DFT results

Task: estimate the PBEsol result for ZrSi3O8 in Fmm2 (+3% biaxial strain in the (100) plane).
Answer: strain energy 14.84 meV/atom and mean in-plane normal stress in the tension-positive convention 4.057 GPa

Q: What does PBEsol give for SrZrO3 in Imma, no. 74 (+2.4% shear strain between [010] and [001])?
A: The strain energy is 1.904 meV/atom and the tangential stress is 1.859 GPa.

Task: estimate the LDA result for Ga2CS in P3m1, no. 156 (+3% biaxial strain in the (0001) plane).
Answer: strain energy 23.15 meV/atom and mean in-plane normal stress in the tension-positive convention 7.504 GPa

Task: estimate the PET-MAD-S 1.6 (machine-learned potential) result for Ti4CN in I-4m2, no. 119 (-2% uniaxial strain along [100]).
Answer: strain energy 5.781 meV/atom and σ (uniaxial, tension positive) -7.130 GPa

Q: What does r²SCAN+rVV10 give for ZnCd3O4 in P-43m, no. 215 (+1% biaxial strain in the (001) plane, other dimensions held)?
A: The strain energy is 2.077 meV/atom and the mean in-plane normal stress in the tension-positive convention is 2.286 GPa.

Q: What does GFN1-xTB (tight binding) give for SiGe in Pmma, no. 51 (+1% biaxial strain in the (010) plane)?
A: The strain energy is 2.022 meV/atom and the mean in-plane normal stress in the tension-positive convention is 1.397 GPa.

Q: What does vdW-DF-cx give for θ-CuGa2 (-2.25% biaxial strain in the (001) plane) (remark: doubtful)?
A: The strain energy is 8.544 meV/atom.

Task: estimate the PBE result for TiSi2C3 in I-4m2 (+2% biaxial strain in the (001) plane, other dimensions held).
Answer: strain energy 12.00 meV/atom and mean in-plane normal stress in the tension-positive convention 8.093 GPa